First-principles data

Sc5GaTe4 (I4/m), at 2 GPa / PET-OMat-S (machine-learned potential) / volume: 24.2 Å³/atom
LaY3Hf4O14 (R-3m), biaxially strained by -1.5% in the (0001) plane / PET-MAD-S 1.6+D3(BJ) (machine-learned potential) / volume: 12.9 Å³/atom
Ba2SrGaO (P4/mmm) / LDA / formation energy: -1.48 eV/atom
InB3N3Sb (Cm) / r2SCAN / volume: 16.5 Å³/atom